DFT results

Calculations on In3GaP4 in #215 with PBEsol+D3 yield a transverse speed of sound in a polycrystal of 2.726 km/s and an elastic Debye temperature of 315.8 K. Calculations on Co3Ag in #221 with MACE-MPA-0 (machine-learned potential) yield a transverse speed of sound in a polycrystal of 2.801 km/s and an elastic Debye temperature of 400.4 K. Calculations on CsZnBAsPO8 in #1 with MACE-MPA-0 (machine-learned potential) yield a transverse speed of sound in a polycrystal of 2.029 km/s and an elastic Debye temperature of 266.8 K. Calculations on CdAlCrS4 in #74 with PET-OMat-S (machine-learned potential) yield a transverse speed of sound in a polycrystal of 2.845 km/s and an elastic Debye temperature of 351.4 K. With PET-OMat-S (machine-learned potential), we obtain for Al6CoNi2 in P-31m a transverse speed of sound in a polycrystal of 3.098 km/s and an elastic Debye temperature of 431.8 K. With PET-OMAD-S (machine-learned potential), we obtain for Si5Ge2C in #111 a transverse speed of sound in a polycrystal of 3.769 km/s and an elastic Debye temperature of 480.8 K. Calculations on Zr2Mo3WN6 in #8 with PET-MAD-S 1.6 (machine-learned potential) yield a transverse speed of sound in a polycrystal of 3.887 km/s and an elastic Debye temperature of 581.5 K. With PET-MAD-S 1.6 (machine-learned potential), we obtain for Cd3Hg2STe4 in #8 a transverse speed of sound in a polycrystal of 1.411 km/s and an elastic Debye temperature of 147.1 K. With MACE-MPA-0 (machine-learned potential), we obtain for Al2NP in Pmn21 a transverse speed of sound in a polycrystal of 4.236 km/s and an elastic Debye temperature of 574.3 K. With rigid-ion Morse (force field), we obtain for MgZnSi2O6 in #146 a transverse speed of sound in a polycrystal of 4.062 km/s and an elastic Debye temperature of 652.7 K. Calculations on SnGeSi4O12 in #5 with rigid-ion Morse (force field) yield a transverse speed of sound in a polycrystal of 2.710 km/s and an elastic Debye temperature of 366.8 K. Calculations on Al3PAs2 in #119 with DFT (PBEsol) yield a transverse speed of sound in a polycrystal of 3.548 km/s and an elastic Debye temperature of 419.0 K. Calculations on Sc2AlN3 in #12 with DFT (PBE) yield a transverse speed of sound in a polycrystal of 5.936 km/s and an elastic Debye temperature of 889.7 K. Calculations on Y2ScAl2InN6 in #12 with PET-OMat-S (machine-learned potential) yield a transverse speed of sound in a polycrystal of 4.324 km/s and an elastic Debye temperature of 619.6 K. Calculations on CsRbZrCl6 in #216 with PET-OMat-S (machine-learned potential) yield a transverse speed of sound in a polycrystal of 1.085 km/s and an elastic Debye temperature of 113.2 K. With r2SCAN meta-GGA, we obtain for MgZnGe4O10 in #38 a transverse speed of sound in a polycrystal of 3.804 km/s and an elastic Debye temperature of 577.4 K.